SiGe (F-43m) with C on 6.25% of the Si sites (1.5×10²¹ cm⁻³), ordered alloy, periodic array of neutral dopants, at the undoped r2SCAN lattice, no spin-orbit coupling / TASK on r2SCAN geometries (remark: not checked against measurements) / doping-induced valence band edge shift (aligned at the host cores) -0.012 eV / fraction of spectral weight preserved at the valence band edge 95 % / carbon character of the valence band edge 3.0 % / host-core-aligned shift of the conduction band minimum (CBM) with doping -0.004 eV / unfolded weight at the conduction band edge E_c 93 % / C contribution to the conduction band minimum 4.5 %
bare Ru(0001) slab, inhibitor layer of methanethiol (bound by MeSH → CH3S* + ½ H2), in-plane cell area 1.57 nm² / RPBE//r2SCAN+rVV10 (remark: r2SCAN+rVV10 missed its lab check on layers' densities and losses) / saturation uptake per unit area, until sites run out or further molecules gain over 1.8 eV less than the first 6.3 molecules per nm²
diamond cubic Si [Fd-3m], In on Si's site next to In on Si's site, charge -1, spin 1/2, about D3d symmetry, nucleus: Si with 4 Si at 2.34 to 2.36 Å, 7.55 Å from the atom with the most spin, mean of 6 alike / HSE06 / site spin magnetisation (Voronoi-cell integration) 0.007 electrons / PAW-sphere p spin population of the atom 0.003 electrons
gas-phase reaction Ru(MeCp)(dmpd) + NH3 → Ru(dmpd)(NH2) + MeCpH, dmpd: 2,4-dimethylpentadienyl / CCSD(T)//PBE0-D3(BJ) (remark: not checked against measurements; the saddle lies below the separated products; the barrier from the reactants' complex may be much higher) / ΔH‡ (298 K), one step, relative to separated reactants 196.9 kJ mol⁻¹
gaseous SiFI, name: fluoroiodosilylene / r2SCAN-D4//ωB97X-D3(BJ) (remark: this method's mean absolute error is over its lab check's limit) / vertical IE 9.42 eV
an extra H atom in amorphous Ta4N5, in one cell, at the highest saddle of the easiest endless path, with nearby atoms N 1.35, Ta 1.91, Ta 2.03 Å away, without zero-point energy / RPBE on rescaled r2SCAN geometries (remark: not checked against measurements; for H in metallic glasses such barriers are mostly above the measured ones; a learned potential made the glass) / activation energy Q_p for permeation from gaseous H2 on a per-atom basis 1.41 eV / energy barrier to diffusion E_diff 1.69 eV
elementary step CHCHNH2* → CHCHNH* + H* at the Al/Ni-terminated (110) surface of NiAl / r2SCAN+rVV10//rev-vdW-DF2 (remark: not checked against measurements) / energy of reaction with all species adsorbed separately -0.31 eV
α-cristobalite SiO2(101) surface with 4.9 single silanol groups per nm², surface O atom (bonded to H and Si, and to Hf of the adsorbate; level with the adsorbate-free surface's top heavy atom) beside the adsorbed product of the step O-HfCl3* + NH3 → O-HfCl2(NH2)* + HCl (earlier: HfCl4 binds at O-H and loses Cl as HCl), at a coverage of 0.61/nm² / HSE06 ΔSCF on r2SCAN+rVV10 geometries (remark: its lab check passed, but had no case like this; the product may have lower forms) / binding energy E_b of the oxygen 1s level with respect to the vacuum level of the surface without adsorbates (calibrated to one measured line) 539.56 eV / XPS chemical shift of O 1s from the substrate component 1.61 eV